| crystal | space group | case | functional | remark | result |
|---|---|---|---|---|---|
| diamond-cubic Ge | Fd-3m | Al on Ge's site next to S on Ge's site, net spin 0 μB at charge +1 and 1 μB at charge 0 | DD-r²SCAN + one-dimensional multiphonon theory with HSE06 coupling | depends on the cell's size; other routes probably dominate; such values missed their lab check badly, and real capture can be far faster | hole capture cross section by direct multiphonon emission at 300 K for the defect in charge state 0 1.6e-24 cm² |
| CuAu-I ordered GaInAs2 | - | Pd substitutional on Ga, spin state with total moment 1 μB for defect charge 0 and 0 μB for defect charge -1 | HSE06 + one-dimensional multiphonon theory | from an extrapolated curve; such values missed their lab check badly, and real capture can be far faster | hole capture cross section by direct multiphonon emission at 300 K for the defect in charge state -1 1.4e-14 cm²; hole capture cross section by direct multiphonon emission at 150 K for the defect in charge state -1 2.6e-15 cm²; hole capture cross section by direct multiphonon emission at 450 K for the defect in charge state -1 2.5e-14 cm²; direct multiphonon hole capture coefficient at 300 K for the defect in charge state -1 2.4e-07 cm³/s; activation energy of the hole capture cross section near 300 K for charge state -1 0.05 eV |